Crystal, Symmetry, Case, Method, Result
Sn2Si3Ge5, "Cm, #8", -, LDA, theoretical HOMO-LUMO energy gap ΔEHL 0.041 eV
413 MAX phase Ti4AlN3, -, "substitutional palladium impurity at the aluminum site, with 12.5% palladium", HSE06, theoretical HOMO-LUMO energy gap ΔEHL 0.000 eV
HfSn3S3Se5, "P3m1, #156", "substitutional bismuth impurity at the tin site (site 1 of 3), sublattice concentration 1/9", HSE06+D3(BJ), theoretical HOMO-LUMO energy gap ΔEHL 0.000 eV
AgC2N3, "Pnma, #62", "substitutional selenium impurity at the carbon site (site 2 of 2), sublattice concentration 1/16", DD-PBE0, theoretical HOMO-LUMO energy gap ΔEHL 3.049 eV
CdZnO2, P-4m2, "Hg substituting for Zn, 1 in 8", PBEsol, theoretical HOMO-LUMO energy gap ΔEHL 0.000 eV
In5P2AsSb2, "I-4m2, #119", -, r²SCAN+rVV10, theoretical HOMO-LUMO energy gap ΔEHL 0.145 eV
MgTl2MnF6, "Fm-3m, #225", "substitutional oxygen impurity at the fluorine site, sublattice concentration 1/18", DD-RSH-CAM, theoretical HOMO-LUMO energy gap ΔEHL 4.366 eV; net spin magnetic moment per cell 14 μ_B; maximum site-projected spin moment 4.559 μ_B
In4GaBAs6, "P1, #1", "substitutional germanium impurity at the boron site, sublattice concentration 1/4", HSE06, theoretical HOMO-LUMO energy gap ΔEHL 0.000 eV